DFT results

| formula | case | functional | remark | thermochemical onset at 0 K [eV] |
|---|---|---|---|---|
| gas-phase dissociative electron attachment e⁻ + NiH(dmamp) → NiH + dmamp⁻ | dmamp: 1-dimethylamino-2-methyl-2-propoxo | PBE0-D3(BJ)//ωB97X-D3(BJ) | not checked against measurements | 1.80 |